compound; case; functional; remark; infrared intensity (per cell, field normal to the surface) [km/mol]
amorphous SiO2 with 4.1 OH per nm²; "band of the rock of CH3 bonded to C (mixed with the rock of CH3 bonded to N; rock of CH2 bonded to C and N; the highest in wavenumber of 4 such; one mode per cell) at the reacting site after the step O-H* + Hf(NEtMe)4 → O-Hf(NEtMe)3* + HNEtMe, 1.5 nm² cell"; r2SCAN+rVV10; "not checked against measurements; one small patch, and a learned potential made the glass; the product may have lower forms"; 18
(NH2 + H)/Si(100)-(2×1) with one pair on every dimer and all pairs oriented alike along the row; band of the antisymmetric C-H stretch of CH3 bonded to Si (6 modes per cell) at the reacting site after the step N-H* + SiMe3(NMe2) → N-SiMe3* + HNMe2, 1.2 nm² surface cell; rev-vdW-DF2; "not checked against measurements; the product may have lower forms"; 24